Simulation summary

- Hf2Pt3Si4 in P-3m1: r2SCAN mean density of states in a window of roughly ±0.2 eV centred on E_F 0.320 states/eV per atom
- F6In2MoNa in I4/mmm: LDA total magnetic moment per atom 0.30 Bohr magnetons per atom